Calculated properties

Task: estimate the r2SCAN ΔSCF on r2SCAN+rVV10 geometries result for an N atom (in C4H12N, which has no bond to the surface; bonded to 2 H and 2 C; donating 2 H bonds to O) of reacted HNEt2 (turned into C4H12N (with H from the slab, with no bond to the surface)) on amorphous SiO2 with 4.1 OH per nm² (coverage 0.69 per nm²) (remark: its lab check passed, but had no case like this; one small patch, and a learned potential made the glass; the surface is metastable, as it has a lower form; other products may be lower).
Answer: core-level N 1s binding energy (from the vacuum level of the adsorbate-free surface, calibrated to one measured line) 407.14 eV

Q: What does RPBE give for Ta$_{\mathrm{Si}}$ in CoSi$_2$ in Fm$\bar{3}$m (remark: not checked against measurements)?
A: The formation energy relative to that of Ta's most stable site (extreme Co-rich limit, where a native defect costs no energy) is 0.00 eV, the formation energy relative to that of Ta's most stable site (extreme Si-rich limit, where a native defect costs no energy) is 0.39 eV and the formation energy relative to that of Ta's most stable site (chemical potentials midway between their two extremes) is 0.17 eV.

Task: estimate the DFT (r2SCAN) result for Pca2₁ HfO$_2$ with Sc on 12.5% and Ta on 12.5% of the cation sites (stress-free, single Hf$_{24}$Sc$_4$Ta$_4$O$_{64}$ special quasirandom structure, collective polarization reversal through the nonpolar tetragonal intermediate) (remark: the same calculation in r2SCAN+rVV10 missed its lab check; the tetragonal structure is distorted; real films switch at far lower fields).
Answer: intrinsic coercive field from the path's steepest slope (forward) 16.4 MV/cm and intrinsic coercive field from the path's steepest slope (backward) 17.8 MV/cm

Task: estimate the DFT (r2SCAN) result for O$_{\mathrm{i}}$ in Ti$_2$N in P4$_2$/mnm (ground-state configuration, O adjacent to 6 Ti and 2 N, for H$_2$O reacting to give dissolved O and free H$_2$) (remark: not checked against measurements).
Answer: solution energy (without zero-point energy) -1.82 eV and solution energy (with zero-point energy) -2.05 eV

Q: What does DFT (r2SCAN) give for an O atom (bonded to 1 In and 2 Ga; 3.32 Å from the defect) at interstitial H (charge -1; as a hydroxyl; nearest metals In at 2.6 Å, In at 2.8 Å, Ga at 2.9 Å, Ga at 3.0 Å and Ga at 3.4 Å) in a-InGaO (In:Ga = 1:2) (remark: not checked against measurements; a learned potential made the glass; metals trap two of the electrons, and in HSE06 such forms are almost never as stable as charge +1; without the cell's charged background, about 0.2 eV higher per unit of positive charge; with the core hole its sign may differ)?
A: The initial-state O 1s binding-energy shift (relative to its element's mean in the defect-free film) is 0.34 eV and the initial-state O 1s binding-energy shift (relative to the same atom without the defect) is 0.14 eV.

Task: estimate the DFT (r2SCAN) result for Hf$_2$PdSb$_3$ in P$\bar{4}$m2 (r²SCAN geometry).
Answer: product ρλ of resistivity and mean free path (constant mean free path, along a) 14.6 ×10⁻¹⁶ Ω m², product ρλ of resistivity and mean free path (constant mean free path, along c) 56.7 ×10⁻¹⁶ Ω m² and product ρλ of resistivity and mean free path (constant mean free path, from the conductivity's mean over directions) 19.4 ×10⁻¹⁶ Ω m²

Task: estimate the HSE06 on r2SCAN+rVV10 geometries result for layered hexagonal Al$_{0.67}$Sc$_{0.33}$N doped with 8.33 cat% B, held flat (film constrained in plane to the (0001) net of the wurtzite phase, equibiaxial strain 0%, alloy modeled by one Al$_{28}$Sc$_{16}$B$_4$N$_{48}$ SQS) (remark: not checked against measurements).
Answer: energy relative to the wurtzite film 192.6 meV per formula unit

Q: What does DFT (r2SCAN) give for N$_{\mathrm{i}}$ in Ru$_2$Al$_3$ in I4/mmm (most stable position, N coordination: 2 Al + 4 Ru) (remark: rough, from a coarse k-mesh)?
A: The relaxation volume is 6.6 Å³.

Task: estimate the a mean-field microkinetic model on rev-vdW-DF2 (worse than guessing on published processes) result for thermal ALD of TiAl on Al-terminated γ-TiAl(110) from TiF4, then Al(CH3)3, then H2 (doses: 10 Pa for 2 s then 100 Pa for 10 s then 100 Pa for 10 s, with 5 s purges) (remark: this model missed its lab check; saturation is unsure, as dense layers rebuild the surface; no growth of TiAl, with solid C favoured; that may be false, as this functional puts deposition too far uphill).
Answer: net Al growth per cycle (400 °C) 0.00 atoms/nm² and net Ti growth per cycle (400 °C) 0.00 atoms/nm²

Q: What does transition-state theory on optB88-vdW//r2SCAN+rVV10 give for the reaction O-H* + MoCp2H2 → O-MoH2(C5H5)* + CpH (MoCp2H2 = bis(cyclopentadienyl)dihydridomolybdenum) at a full inhibitor layer of acetylacetone (enol) (bound by Hacac + OH* → C5H7O2* + H2O; 3.6 per nm²), less one molecule per cell, on amorphous Al2O3 with 7.2 OH per nm² (1.11 nm² cell, gas at 10 Pa) (remark: not checked against measurements; an unconfirmed saddle; one patch of a glass that a learned potential made; the separated products may be too high; the slab has a lower form; with estimated vibrations)?
A: The log10 of the net rate per site in s⁻¹, ignoring competing reactions (150 °C) is -20.2, the log10 of the net rate per site in s⁻¹, ignoring competing reactions (250 °C) is -16.5 and the log10 of the net rate per site in s⁻¹, ignoring competing reactions (350 °C) is -13.9.

Q: What does PBEsol ΔSCF on HSE06 geometries give for an In atom (bonded to 5 O at 2.13 to 2.33 Å; 0.9 Å into the amorphous InGaZnO4 from the interface) in a stack of HfO$_2$ on InGaZnO$_4$ (both amorphous) (remark: atoms' shifts narrowly missed their lab check; one small model of the interface)?
A: The core-level In 3d binding-energy shift (relative to the mean line inside the amorphous InGaZnO4) is 0.12 eV, the initial-state part of the In 3d shift (relative to the mean line inside the amorphous InGaZnO4) is 0.18 eV and the final-state (screening) part of the In 3d shift (relative to the mean line inside the amorphous InGaZnO4) is -0.06 eV.

Q: What does DFT (r2SCAN) give for a Zn atom (neighbours O at 1.99, 2.03, 2.08 and 2.09 Å; H at 1.83 Å; nearest metal Zn at 2.93 Å; 1.83 Å from the defect) at interstitial H (charge -1; as H on metal; nearest metals Zn at 1.8 Å, In at 1.9 Å, Zn at 2.7 Å, Ga at 2.7 Å and In at 2.8 Å) in low-density a-InGaZnO$_4$ (ρ = 5.24 g/cm³) (remark: not checked against measurements; a learned potential made the glass; usually not the lowest form at this charge; includes a lasting rearrangement of the glass; without the cell's charged background, about 0.2 eV higher per unit of positive charge; with the core hole its sign may differ)?
A: The initial-state Zn 1s binding-energy shift (relative to its element's mean in the defect-free film) is -0.16 eV and the initial-state Zn 1s binding-energy shift (relative to the same atom without the defect) is 0.19 eV.